Simulation summary

Within HSEsol, Al3Rh2Ti (P4/mmm, No. 123) is found to have a volume of 14 Å³/atom.
WPdPt (Cmcm) (+1.2% biaxial strain in the (100) plane) was studied in PET-MAD-S 1.6 (machine-learned potential), where its lowest optical phonon at the zone centre (negative if imaginary) equals 71.88 cm⁻¹.
Al2NbTi (Fm-3m, No. 225) was studied in DFT (LDA) (remark: without LO-TO splitting), where its top optical phonon equals 312 cm-1.
Fr2HfF6 (P-3m1) was studied in r²SCAN-L, where its mean electron mass equals 0.46 m_e.